With LDA, we obtain for the point defect Ge_Sb (site 4 of 6) in indium gallium aluminum antimonide (In2GaAl3Sb6) (space group Pm) (substituted fraction x = 1/24) (remark: doubtful: it includes the strain energy of another functional's geometry) a ΔE_sub of 0.7 eV.
With HSE06, we obtain for Zr substituting for Ti in Ti6Rh7Al16 (space group Fm-3m) (1 in 6) (remark: doubtful: it includes the strain energy of another functional's geometry) a ΔE_sub of -0.5 eV.